PET-MAD-S 1.6 (machine-learned potential) gives Zn6SeS5 (#157) an E_mix (ref. ZnS and ZnSe, both P63mc) of 4.300 meV atom⁻¹.